DFT results

Within harmonic transition-state theory on optB88-vdW//rev-vdW-DF2, the reaction Mo(CH2CHCH2)Cp(CO)2* → Mo(cyclo[CCHCHCHCH])(CH2CHCH2)(CO)2* + H* on Mo(321) precovered with 6.6 CO per nm² (1.67 nm² cell) (remark: the same calculation in rev-vdW-DF2 missed its lab check on clean surfaces' barriers; the barrier may be far too high, as the path may not begin at the reactant's lowest pose; the barrier may be too low, as DFT didn't follow the whole path; any barrier to entering the layer is left out; may be too fast, as any rise to the separated fragments isn't counted) is found to have a base-10 logarithm of the reaction probability per incident gas molecule at 300 °C, if not blocked by the layer of 0.0.
Within harmonic transition-state theory on RPBE//rev-vdW-DF2, the reaction CoCp(CO)2* → Co(cyclo[CCHCHCHCH])(CO)2* + H* on Co/Si-terminated CoSi(100) precovered with 1.9 (Cp) per nm² (cell cross-section 1.56 nm^2) (remark: may be too fast, as any rise to the separated fragments isn't counted) is found to have a base-10 logarithm of the reaction probability per incident gas molecule at 300 °C, if not blocked by the layer of -9.1.
Within harmonic transition-state theory on r2SCAN+rVV10//rev-vdW-DF2, the elementary step RhCl(CO)2* → RhCl(CO)* + CO* on Rh(211) at an O precoverage of 7.5 nm⁻² (cell cross-section 1.07 nm^2) (remark: the same calculation in rev-vdW-DF2 missed its lab check on clean surfaces' barriers; the barrier may be too high, as the path starts above the reactants' lowest state; the layer rearranges into a higher form than its reference, and a lower one may exist; the slab's lower magnetic state isn't used; may be too fast, as any rise to the separated fragments isn't counted) is found to have a base-10 logarithm of the reaction probability per incident gas molecule at 300 °C, if not blocked by the layer of 0.0.
Within harmonic transition-state theory on RPBE//rev-vdW-DF2, the reaction Sc(Me-amd)Cp2* → ScCp2* + Me-amd* on Al/Sc-terminated Al3Sc(111) precovered with 2.5 CH3CH(CH2)CH3 per nm² (2.03 nm² cell, Me-amd: N,N'-dimethylacetamidinate) (remark: the barrier may be far too high, as the path may not begin at the reactant's lowest pose; may be too fast, as any rise to the separated fragments isn't counted) is found to have a base-10 logarithm of the reaction probability per incident gas molecule at 300 °C, if not blocked by the layer of -48.0.
the reaction Ru(EtCp)2* → Ru(EtCp)* + (EtCp)* on Al-terminated RuAl(100) precovered with 2.5 CH3 per nm² (cell cross-section 1.61 nm^2) was studied in harmonic transition-state theory on RPBE//rev-vdW-DF2 (remark: the saddle has no imaginary mode on a rigid slab; DFT didn't follow the whole path; may be too fast, as any rise to the separated fragments isn't counted), where its base-10 logarithm of the reaction probability per incident gas molecule at 300 °C, if not blocked by the layer equals -30.4.
Within harmonic transition-state theory on RPBE//rev-vdW-DF2, the reaction Ir(C2H4)2(Cp)* → Ir(C2H4)2* + (Cp)* on Ir(111) precovered with 5.0 O per nm² (cell cross-section 1.61 nm^2) (remark: any barrier to entering the layer is left out; the saddle is mainly another motion than the bond's breaking; may be too fast, as any rise to the separated fragments isn't counted) is found to have a base-10 logarithm of the reaction probability per incident gas molecule at 300 °C, if not blocked by the layer of -23.5.
the reaction Ru(C2H5)Cp(CO)2* → Ru(cyclo[CCHCHCHCH])(C2H5)(CO)2* + H* on Ru(10-15) precovered with 8.9 CO per nm² (cell cross-section 1.69 nm^2) was studied in harmonic transition-state theory on r2SCAN+rVV10//rev-vdW-DF2 (remark: the same calculation in rev-vdW-DF2 missed its lab check on clean surfaces' barriers; the barrier may be far too high, as the path may not begin at the reactant's lowest pose; any barrier to entering the layer is left out; may be too fast, as any rise to the separated fragments isn't counted), where its base-10 logarithm of the reaction probability per incident gas molecule at 300 °C, if not blocked by the layer equals 0.0.
the reaction AlH(CH3)2* → AlH(CH3)* + CH3* on Al/Ir-terminated IrAl(110) precovered with 9.8 F per nm² (cell cross-section 1.02 nm^2) was studied in harmonic transition-state theory on RPBE//rev-vdW-DF2 (remark: the layer has a lower arrangement that the search missed; the saddle has no imaginary mode on a rigid slab; the surface itself rearranges; the layer rearranges into a higher form than its reference, and a lower one may exist; the search may have missed a lower arrangement of the layer; may include a further rebuilding of the surface), where its base-10 logarithm of the reaction probability per incident gas molecule at 300 °C, if not blocked by the layer equals 0.0.
SiH3CH3* → SiH2CH3* + H* on I-precovered, Si-terminated tetragonal MoSi2(112) (5.6 I/nm²) (cell cross-section 1.24 nm^2) was studied in harmonic transition-state theory on optB88-vdW//rev-vdW-DF2 (remark: the same calculation in rev-vdW-DF2 missed its lab check on clean surfaces' barriers; the barrier may be far too high, as the path may not begin at the reactant's lowest pose; the surface itself rearranges; the layer rearranges into a higher form than its reference, and a lower one may exist; the search may have missed a lower arrangement of the layer), where its base-10 logarithm of the reaction probability per incident gas molecule at 300 °C, if not blocked by the layer equals -9.9.
the reaction Al(C2H5)3* → Al(C2H5)2* + C2H5* on Al/Rh-terminated RhAl(110) precovered with 9.9 F per nm² (1.01 nm² cell) was studied in harmonic transition-state theory on RPBE//rev-vdW-DF2 (remark: the layer has a lower arrangement that the search missed; the surface itself rearranges; counts from the reactant's rearranged layer; the top may be too high, as its layer is in a higher form than the reactant's; the search may have missed a lower arrangement of the layer; may include a further rebuilding of the surface; any barrier to entering the layer is left out; may be too fast, as any rise to the separated fragments isn't counted), where its base-10 logarithm of the reaction probability per incident gas molecule at 300 °C, if not blocked by the layer equals -6.3.
the reaction Ni(dmap)2* → Ni(dmap)* + dmap* on Ni/Si-terminated NiSi(111) precovered with 2.6 N(CH3)2 per nm² (1.54 nm² cell, dmap: 1-dimethylamino-2-propoxide) was studied in harmonic transition-state theory on r2SCAN+rVV10//rev-vdW-DF2 (remark: the same calculation in rev-vdW-DF2 missed its lab check on clean surfaces' barriers; the layer rearranges into a higher form than its reference, and a lower one may exist; any barrier to entering the layer is left out; may be too fast, as any rise to the separated fragments isn't counted), where its base-10 logarithm of the reaction probability per incident gas molecule at 300 °C, if not blocked by the layer equals 0.0.
the surface reaction SiH2Cl2* → SiH2Cl* + Cl* on the silicon-terminated (111) face of C54-phase TiSi2 at an initial CH3CH(CH3)O coverage of 4.4 per nm² (cell cross-section 1.36 nm^2) was studied in harmonic transition-state theory on r2SCAN+rVV10//rev-vdW-DF2 (remark: the same calculation in rev-vdW-DF2 missed its lab check on clean surfaces' barriers; the layer has a lower arrangement that the search missed; the surface itself rearranges; counts from the reactant's rearranged layer; the top may be too high, as its layer is in a higher form than the reactant's; the search may have missed a lower arrangement of the layer; getting through the layer probably has a higher barrier), where its base-10 logarithm of the reaction probability per incident gas molecule at 300 °C, if not blocked by the layer equals -14.2.
the formation of Ni(CH2CHCH2)(CH2CHCH)* and H* from Ni(CH2CHCH2)2* on the Al/Ni-terminated NiAl(110) slab with CH2CHCH2 preadsorbed at a surface density of 2.1 nm⁻² (cell cross-section 0.94 nm^2) was studied in harmonic transition-state theory on RPBE//rev-vdW-DF2 (remark: any barrier to entering the layer is left out; may be too fast, as any rise to the separated fragments isn't counted), where its base-10 logarithm of the reaction probability per incident gas molecule at 300 °C, if not blocked by the layer equals -17.1.
Within harmonic transition-state theory on RPBE//rev-vdW-DF2, the surface reaction Si2Cl6(a) → 2 SiCl3(a) on Si-terminated TaSi2 (10-12) precovered with 6.5 Br per square nanometre (cell cross-section 1.53 nm^2) (remark: the surface itself rearranges; the layer rearranges into a higher form than its reference, and a lower one may exist; may be too fast, as any rise to the separated fragments isn't counted; further bonds break past the saddle) is found to have a base-10 logarithm of the reaction probability per incident gas molecule at 300 °C, if not blocked by the layer of -48.6.
Within harmonic transition-state theory on optB88-vdW//rev-vdW-DF2, the dissociation of adsorbed SiH2I2 into adsorbed SiHI2 and adsorbed H on the Si-terminated (011) surface of PtSi (b < a < c setting) precovered with 17.7 Pt per nm² (cell cross-section 1.58 nm^2) (remark: the same calculation in rev-vdW-DF2 missed its lab check on clean surfaces' barriers; the saddle is mainly another motion than the bond's breaking) is found to have a log10 of the probability of reaction per surface impingement from the gas at 300 °C of 0.0.